First-principles data

LAK with a full core hole on r2SCAN geometries predicts that an O atom (neighbours Ga at 1.81 Å (which has 4 O), Ga at 1.83 Å (4 O), In at 2.21 Å (5 O)) in amorphous In-Ga-O with In:Ga = 1:2 (quenched structure 3, no defects, broadening of 1 eV, energy axis shifted so the ZnO peak matches experiment) (remark: such values missed their lab check; a learned potential made the glass) has a leading-edge position of the O K-edge XAS at σ_abs = 0.25 Mb of 532.82 eV, a normalized first moment of the O K-edge XAS spectrum over 528–548 eV of 538.60 eV, an E_peak (O K-edge XAS, peak 1 of 2) of 534.5 eV and an O K-edge absorption peak energy (2nd of 2 peaks) of 539.6 eV.